DFT results

reaction Mo(CH2CHCH2)Cp(CO)2* → Mo(CH2CHCH2)Cp(CO)* + CO* on Mo(110) precovered with 4.6 O per nm², lateral cell area: 1.75 nm²
functional: RPBE//rev-vdW-DF2
remark: any barrier to entering the layer is left out
energy of the transition state relative to the gas-phase reactant: -1.39 eV